Calculated properties

With DFT-r2SCAN, we obtain for chalcopyrite AgGaSe₂ (space group I4̄2d) a shear modulus of 17 GPa and a Young's modulus of 47 GPa.

Calculations on Sc₁₂Co₂IrInSi₂ (space group Immm) with DFT-r2SCAN yield a shear modulus of 53 GPa and a Young's modulus of 132 GPa.

With DFT-r2SCAN, we obtain for MoSeS (space group Pmma) a shear modulus of 27 GPa and a Young's modulus of 65 GPa.

Calculations on MgV₂O₅ (space group Cmcm) with r²SCAN+U+rVV10 yield a shear modulus of 40 GPa and a Young's modulus of 108 GPa.

With DFT-PBEsol, we obtain for TaMo2C3 (space group P63/mmc) a shear modulus of 237 GPa and a Young's modulus of 582 GPa.

Calculations on KRh₄Ga₅ (space group P4/nmm) with r²SCAN+rVV10 yield a shear modulus of 18 GPa and a Young's modulus of 46 GPa.

With DFT-r2SCAN, we obtain for Cu₅AuGa₂Al₄O₁₂ (space group P2/m) a shear modulus of 81 GPa and a Young's modulus of 213 GPa.

Calculations on Ba₂OsO₆ (space group P3̄m1) with DFT-r2SCAN yield a shear modulus of 41 GPa and a Young's modulus of 106 GPa.

With r²SCAN+rVV10, we obtain for Ag₂₂Cu₈TiTa₈MoTe₃₆Se₄ (space group P4̄) a shear modulus of 13 GPa and a Young's modulus of 34 GPa.

Calculations on Lu₇MgW₄O₂₄ (space group P1) with r²SCAN+U yield a shear modulus of 79 GPa and a Young's modulus of 204 GPa.

With DFT-r2SCAN, we obtain for PdHf₁₁O₂₄ (space group P1) a shear modulus of 101 GPa and a Young's modulus of 263 GPa.

Calculations on MgIn₂Te₄ (space group I4̄) with r²SCAN+rVV10 yield a shear modulus of 14 GPa and a Young's modulus of 37 GPa.